According to DFT-LDA, BeCdSi2P4 (I-4, No. 82) has a conduction-band effective mass of 0.34 m_0.
At the GGA-PBEsol level, ordered ZnS0.5Se0.5 (P3m1, No. 156) (-2.25% axial strain in the [0001] direction) shows a computed minimum direct energy gap of 1.571 eV.
At the PBE+U level, lithium nickel iron fluoride (Li2NiFeF7) (Imma, No. 74) shows a maximum local spin moment of 4.420 Bohr magnetons.
At the GGA-PBEsol level, tin iron germanide (SnFe3Ge2) (P-6m2, No. 187) (without spin polarization) shows a length of lattice vector a of 4.989 Å, a c lattice constant of 4.119 Å, a density ρ of 8.070 g/cm^3 and a mean NN distance of 2.460 Å.